Formula & Symmetry & Case & Theory & Remark & Effective diffusion activation energy E$_{a}$ at 300 °C, Si self-interstitial mechanism, a direction, sum of formation and migration energies [eV] \\
\hline
IrSi & Pnma & 0.2 at.% excess Ir & PBEsol + dilute-defect thermodynamics & the same calculation in r2SCAN missed its lab check on diffusion in compounds; the perfect crystal would probably distort at 0 K; a lower path may exist; the crystal distorts easily, so it may depend on the cell; may not be converged with the cell's size & 5.23 \\